Calculated properties

Formula, Case, Method, Remark, min. Ir-Ir bond distance [Å], max. Ir-Ir bond distance [Å], Distance from surface Ir to the bonded C atom of the adsorbate [Å]
"Ir(111), with a quarter layer of O in fcc hollows (2×2)", "surface Ir atom (bonded to 9 Ir, and to C of the adsorbate; 1.2 Å below the adsorbate-free surface's top heavy atom; one of 2 alike) beside intact adsorbed C2H2, coverage 0.98 per nm²", r2SCAN+rVV10, a bond of the surface opens, 2.66, 2.77, 2.11